Formula & Symmetry & measured & Functional & Remark & Result \\
\hline
SnBrF & Cmce & - & G0W0@r²SCAN & - & least direct gap by G0W0 from r2SCAN 4.64 eV; excess of the least direct gap over the band gap by G0W0 from r2SCAN 0.31 eV \\
LiHo(CN$_2$)$_2$ & C2/m, No. 12 & - & r2SCAN meta-GGA & 4f moments left out & net moment 0.00 μB per atom \\
chromium sulfide bromide (CrSBr) & Pmmn, No. 59 & density = 4.099 g/cm³ (single crystal, 294 K, X-ray density, single-crystal X-ray diffraction) & r²SCAN+rVV10 & - & density 4.09 g/cm³; energy above competing phases -3 meV/atom; cohesive energy 3.84 eV/atom \\
VPd$_2$ & Immm, No. 71 & - & DFT (PBE) & - & density 10.10 g/cm³; energy above competing phases -43 meV/atom; cohesive energy 4.55 eV/atom; states at Fermi level 0.88 per eV per atom \\
MgZrIn$_2$ & P4/mmm, No. 123 & - & r2SCAN meta-GGA & - & density 6.47 g/cm³; cohesive energy 3.29 eV/atom; states at Fermi level 0.51 per eV per atom \\
InAlSnCl$_6$ & P1, No. 1 & - & r2SCAN meta-GGA & - & density 2.62 g/cm³; energy above competing phases 31 meV/atom; cohesive energy 3.29 eV/atom \\
RbHg$_2$F$_6$ & P4/m, No. 83 & - & r²SCANh & - & density 5.64 g/cm³ \\
NiMnSe$_2$ & R-3m, No. 166 & - & r2SCAN meta-GGA & - & calculated band gap 0.00 eV \\
Li2Ca & P6/mmm & - & DFT (PBE) & - & density 1.03 g/cm³; energy above competing phases 67 meV/atom; cohesive energy 1.66 eV/atom; states at Fermi level 0.69 per eV per atom \\
Mn$_2$Fe$_2$AlB$_4$ & Immm, No. 71 & - & r2SCAN meta-GGA & - & volume 8.7 Å³ per atom \\
KAg2P3 & C2/c & - & r²SCAN+rVV10 & - & shear modulus 21.5 GPa; Young's modulus 57.3 GPa \\
half-Heusler ZrPdPb & F-43m, No. 216 & - & DFT (PBE) & - & net moment 0.00 μB per atom \\
rubidium tribromide (RbBr$_3$) & Pnma, No. 62 & - & r²SCAN+rVV10 & - & bulk modulus 14 GPa \\
NaN3 & R-3m & - & HSE06 hybrid DFT & - & calculated band gap 5.35 eV \\
CaIr$_2$As$_2$ & I4/mmm, No. 139 & - & r2SCAN meta-GGA & - & volume 19.0 Å³ per atom \\
chalcopyrite CdSiAs2 & I-42d & band gap = 1.55 eV (chalcopyrite, 298 K, direct) & r2SCAN meta-GGA & - & calculated band gap 1.07 eV \\
NaBaAs & P6$_3$/mmc, No. 194 & - & HSE06 hybrid DFT & - & calculated band gap 1.17 eV \\
CuFeOF3 & P21 & - & r²SCAN+rVV10 & - & largest atomic moment 3.71 μB; magnetisation 0.00 T; lead of parallel spins over the best other order -83.4 meV per magnetic atom \\
Ra$_2$ZnP$_2$ & Ibam, No. 72 & - & r²SCAN+rVV10 & - & energy of formation -0.98 eV per atom \\
Rh2CuPb & Fm-3m & - & r2SCAN meta-GGA & - & energy of formation -0.04 eV per atom \\
Co2V4O13 & C2/m & - & r²SCAN+U & - & density 3.71 g/cm³ \\
NaLa$_3$CdO$_6$ & R-3c, No. 167 & - & r²SCANh & - & calculated least direct gap 4.09 eV; density 6.92 g/cm³; energy above competing phases 56 meV/atom \\
HgCdO2 & R-3m & - & r²SCANh & - & calculated least direct gap 1.74 eV; density 8.78 g/cm³ \\
CoSbSe & Pmn2$_1$, No. 31 & - & r2SCAN meta-GGA & - & energy of formation -0.30 eV per atom \\